* cubic ZrO2(110) with a delafossite CuCrO2(1-102) overlayer: r²SCAN+rVV10 with HSE06 band edges valence band step from ZrO2 to CuCrO2 1.98 eV, conduction band step from ZrO2 to CuCrO2 0.24 eV
* P3121 Te(10-10) on R-3 Ba2BiSbO6(11-20): r²SCAN+rVV10 with HSE06 band edges valence band step from Ba2BiSbO6 to Te 1.24 eV, conduction band step from Ba2BiSbO6 to Te -1.05 eV
* tetragonal MgSiAs2(001) with a rhombohedral KYS2(10-14) overlayer: r²SCAN+rVV10 with HSE06 band edges valence band step from MgSiAs2 to KYS2 -1.62 eV, conduction band step from MgSiAs2 to KYS2 -0.13 eV
* P-4m2 AlGaAs2(001) [zincblende (100)] on F-43m BeTe(100), fit 2: r²SCAN+rVV10 with HSE06 band edges (remark: not checked against measurements) valence band step from BeTe to AlGaAs2 -0.30 eV, conduction band step from BeTe to AlGaAs2 -0.93 eV
* cubic NaCl(100) with a rhombohedral MoS2(0001) overlayer: r²SCAN+rVV10 with HSE06 band edges valence band step from NaCl to MoS2 1.78 eV, conduction band step from NaCl to MoS2 -3.49 eV
* tetragonal Ga2AsP(100) [zincblende (110)] with a tetragonal AgAlS2(101) overlayer: r²SCAN+rVV10 with HSE06 band edges valence band step from Ga2AsP to AgAlS2 -1.17 eV, conduction band step from Ga2AsP to AgAlS2 0.26 eV
* cubic ZnSe(110) with a rhombohedral Ga7Te10(01-12) overlayer: r²SCAN+rVV10 with HSE06 band edges valence band step from ZnSe to Ga7Te10 0.83 eV, conduction band step from ZnSe to Ga7Te10 -0.03 eV
* trigonal SiO2(01-11) with a cubic BeS(110) overlayer: r²SCAN+rVV10 with HSE06 band edges valence band step from SiO2 to BeS 1.67 eV, conduction band step from SiO2 to BeS -2.12 eV
* cubic AlAs(110) with an α-Ge3N4(10-10) overlayer: r²SCAN+rVV10 with HSE06 band edges valence band step from AlAs to Ge3N4 -0.52 eV, conduction band step from AlAs to Ge3N4 1.32 eV
* rhombohedral RbHoO2(0001) with an orthorhombic BaCO3(001) overlayer: r²SCAN+rVV10 with HSE06 band edges (remark: 4f levels left out) valence band step from RbHoO2 to BaCO3 -1.21 eV, conduction band step from RbHoO2 to BaCO3 -0.01 eV
* triclinic Fe3Al2Si3(001) with a cubic Na2S(111) overlayer: r²SCAN+rVV10 with HSE06 band edges valence band step from Fe3Al2Si3 to Na2S -3.17 eV, conduction band step from Fe3Al2Si3 to Na2S -0.59 eV
* rhombohedral InF3(01-12) with a rhombohedral GeSb2Te4(0001) overlayer: r²SCAN+rVV10 with HSE06 band edges valence band step from InF3 to GeSb2Te4 5.77 eV
* tetragonal ZnSnAs2(100) with an orthorhombic BaB2Se6(001) overlayer: r²SCAN+rVV10 with HSE06 band edges valence band step from ZnSnAs2 to BaB2Se6 -1.59 eV, conduction band step from ZnSnAs2 to BaB2Se6 0.36 eV
* tetragonal LaCuOSe(102) with a tetragonal BaZrN2(001) overlayer: r²SCAN+rVV10 with HSE06 band edges valence band step from LaCuOSe to BaZrN2 0.29 eV, conduction band step from LaCuOSe to BaZrN2 -0.35 eV
* Pnma Sb2Se3(100) on Fm-3m PbS(100): r²SCAN+rVV10 with HSE06 band edges valence band step from PbS to Sb2Se3 -1.03 eV
* Pnma Ba3GeO(010) on Fm-3m Cs2ZrCl6(100): r²SCAN+rVV10 with HSE06 band edges valence band step from Cs2ZrCl6 to Ba3GeO 4.72 eV, conduction band step from Cs2ZrCl6 to Ba3GeO 0.37 eV